compound & case & theory & remark & result \\
\hline
Si(111) covered with adsorbed chlorine & reaction GeCl2(g) + Cl* → GeCl3* (insertion in a surface bond) at a surface Si atom, calculated in a cell of 1.15 square nanometers & transition-state theory on r2SCAN+rVV10 & not checked against measurements & log10 of the rate constant of crossing the barrier in s⁻¹ (from the adsorbed state, 800 °C) 4.3 \\
Si$_{0.5}$Ge$_{0.5}$(001)-(2×1) at the Si in-plane lattice parameter (ε = −2.0%), otherwise clean & reaction SiH3* → SiH2* + H* (decomposition of an adsorbed fragment; the group's H moves to a surface Si atom that is three or more bonds from its site, and its Si atom bonds to a surface Ge atom that is two bonds from its site) at the two atoms of one dimer (Si-SiH3 and Si-H), cell cross-section 2.36 nm² parallel to the surface & transition-state theory on RPBE//r2SCAN+rVV10 & r2SCAN+rVV10 missed its lab check on barriers; a spin crossing wasn't calculated; a state with two lone dangling bonds may have a lower, spin-polarized form; a structure isn't fully relaxed; one random arrangement of the alloy; the reference surface relaxed to a lower form & log10 of the rate constant of crossing the barrier in s⁻¹ (400 °C) 3.5; log10 of the rate constant of crossing the barrier in s⁻¹ (600 °C) 5.6; log10 of the rate constant of crossing the barrier in s⁻¹ (800 °C) 6.9; log10 of the rate constant of crossing the barrier in s⁻¹ (1000 °C) 7.8 \\
α-cristobalite SiO2(101) with 4.9 single silanols per nm² & etch step (*O)Si(OH)3 + H2O(g) + NH3(g) → *OH + NH3(g) + Si(OH)4(g) (H2O breaking the last Si-O back bond, with NH3 as the proton's relay; once the site has reacted with 2 H2O), 1.63 nm² cell & transition-state theory on HSE06-D3(BJ)//r2SCAN+rVV10 & r2SCAN+rVV10 missed its lab check on barriers; the products lie above the transition state & log10 of the rate constant of crossing the barrier in s⁻¹ (from the adsorbed state, 25 °C) -8.3; log10 of the rate constant of crossing the barrier in s⁻¹ (from the adsorbed state, 250 °C) 0.3; log10 of the rate constant of crossing the barrier in s⁻¹ (from the adsorbed state, 600 °C) 4.9 \\